DFT results

harmonic transition-state theory on RPBE//rev-vdW-DF2 run on surface reaction CH2CHC(CCH)CHC* + O* ⟶ CHCHC(CCH)CHC* + OH* on the Ru(10-15) slab finished: log10 k_fwd (s⁻¹ per site, unit coverages) at 200 °C = -4.8, log10 k_fwd (s⁻¹ per site, unit coverages) at 300 °C = -1.6, log10 k_fwd (s⁻¹ per site, unit coverages) at 400 °C = 0.6, log10(k_rev/s⁻¹) at 300 °C, per site at unit coverages = 0.7
harmonic transition-state theory on RPBE//rev-vdW-DF2 run on scission of surface-bound CCHCHCC into surface-bound CHCC and CHC on Mo(110) finished: base-10 logarithm of the forward reaction rate constant in s⁻¹ at 200 °C = 1.6, base-10 logarithm of the forward reaction rate constant in s⁻¹ at 300 °C = 3.6, base-10 logarithm of the forward reaction rate constant in s⁻¹ at 400 °C = 5.1, log10(k_rev/s⁻¹) at 300 °C, per site at unit coverages = 0.6
harmonic transition-state theory on rev-vdW-DF2 run on the reaction AlH(N(CH3)3)* → AlH* + N(CH3)3* on Rh(111) (remark: this method missed its lab check on barriers) finished: base-10 logarithm of the forward reaction rate constant in s⁻¹ at 200 °C = 1.2, base-10 logarithm of the forward reaction rate constant in s⁻¹ at 300 °C = 3.4, base-10 logarithm of the forward reaction rate constant in s⁻¹ at 400 °C = 4.9, log10(k_rev/s⁻¹) at 300 °C, per site at unit coverages = 6.7
harmonic transition-state theory on RPBE//rev-vdW-DF2 run on surface reaction Ir(CH2CHCH2)* + O* ⟶ Ir(CH2CHCH)* + OH* on the Ir(111) slab finished: log10 k_fwd (s⁻¹ per site, unit coverages) at 200 °C = -4.9, log10 k_fwd (s⁻¹ per site, unit coverages) at 300 °C = -1.9, log10 k_fwd (s⁻¹ per site, unit coverages) at 400 °C = 0.2, log10(k_rev/s⁻¹) at 300 °C, per site at unit coverages = 5.4